formula & symmetry & theory & result \\
\hline
Pb2Y2O7 & Fd-3m & HSE & formation energy -2.1 eV per atom \\
monoclinic Ag2HgSnSe3S & Cm & HSE06 with spin-orbit coupling & offset of the lowest direct bandgap above the fundamental bandgap (HSE06 hybrid functional with spin–orbit interaction) 0.00 eV; Eg(HSE06) − Eg(HSE06+SOC) 0.06 eV \\
triclinic Ba7CuFe8As16O44 & P1 & r2SCAN+U & density 4.62 g/cm^3; signed distance to the hull of all other phases (positive above) 40 meV atom⁻¹ \\
hexagonal strontium beryllium oxide SrBe3O4 & P-62c & HSE & calculated band gap 5.7 eV \\